First-principles data

(100)-oriented Fe2Co3Si surface (Cmmm)
functional: DFT (r2SCAN)
workfunction: 4.9 eV

WRu2 (Cmcm)
functional: DFT (r2SCAN)
volume: 14 Å3/atom